Calculations on the band of the symmetric C-H stretch of CH3 bonded to N (3 modes per cell) at the reacting site after the step Si-H* + Hf(NEtMe)4 → Si-Hf(NEtMe)3* + HNEtMe on Si(111), with one H on each top Si atom (1.2 nm² cell) with GGA-PBEsol (remark: not checked against measurements; the product may have lower forms) yield an infrared intensity (per cell, field normal to the surface) of 9.9 km/mol.
With r²SCAN+rVV10, we obtain for the band of the symmetric N-H stretch of NH2 bonded to Hf and N (one mode per cell) at the reacting site after the step O-HfCl3* + N2H4 → O-HfCl2(NHNH2)* + HCl (earlier: HfCl4 binds at O-H and loses Cl as HCl) on alpha-cristobalite SiO2 (101) surface carrying 4.9 × 10¹⁴ single silanols/cm² (in-plane cell area of 1.6 nm²) (remark: not checked against measurements; the product may have lower forms) an infrared intensity (per cell, field normal to the surface) of 0.6 km/mol.